Calculated properties

Q: What does r2SCAN meta-GGA give for YPd7Ga2 [I4/mmm]?
A: The mean imaginary part of the interband dielectric function from 800 to 2500 nm is 33.

Task: estimate the r2SCAN meta-GGA result for Ta₉Ni₂S₆ [P6̄2m].
Answer: mean imaginary part of the interband dielectric function from 800 to 2500 nm 26

Task: estimate the r2SCAN meta-GGA result for Ga₂Ir₂Ca [I4/mmm].
Answer: mean imaginary part of the interband dielectric function from 800 to 2500 nm 23

Task: estimate the r²SCAN+rVV10 result for Ba2PtAs2 [C2/m].
Answer: mean imaginary part of the interband dielectric function from 800 to 2500 nm 11

Task: estimate the r2SCAN meta-GGA result for Pt₃BiO₆ [Cmmm].
Answer: mean imaginary part of the interband dielectric function from 800 to 2500 nm 6.8

Task: estimate the r2SCAN meta-GGA result for Sc₄Ca₂P₃O₂ [I4/mmm].
Answer: mean imaginary part of the interband dielectric function from 800 to 2500 nm 9.8

Task: estimate the r2SCAN meta-GGA result for Rh₂LaSb [Pnma].
Answer: mean imaginary part of the interband dielectric function from 800 to 2500 nm 29

Task: estimate the r2SCAN meta-GGA result for MoWLaSi₂C [Pmmm].
Answer: mean imaginary part of the interband dielectric function from 800 to 2500 nm 25

Q: What does r²SCAN+rVV10 give for Bi₅MnCe₃ [P6₃/mcm]?
A: The mean imaginary part of the interband dielectric function from 800 to 2500 nm is 27.

Q: What does r2SCAN meta-GGA give for CuRhNi₂ [I4/mmm]?
A: The mean imaginary part of the interband dielectric function from 800 to 2500 nm is 54.

Q: What does r2SCAN meta-GGA give for Cu₅Pt₆P [C2/m]?
A: The mean imaginary part of the interband dielectric function from 800 to 2500 nm is 33.

Task: estimate the r²SCAN+rVV10 result for Bi₄ZnLa₂ [P4̄m2].
Answer: mean imaginary part of the interband dielectric function from 800 to 2500 nm 15

Task: estimate the r2SCAN meta-GGA result for NiLuGe₃ [Cmmm].
Answer: mean imaginary part of the interband dielectric function from 800 to 2500 nm 26

Q: What does r2SCAN meta-GGA give for YTi2Pd8 [C2/m]?
A: The mean imaginary part of the interband dielectric function from 800 to 2500 nm is 36.

Q: What does r2SCAN meta-GGA give for SnNi₂Ti₂ [P4/mbm]?
A: The mean imaginary part of the interband dielectric function from 800 to 2500 nm is 37.

Task: estimate the r2SCAN meta-GGA result for Y4AuC2S [P-6m2].
Answer: mean imaginary part of the interband dielectric function from 800 to 2500 nm 6.0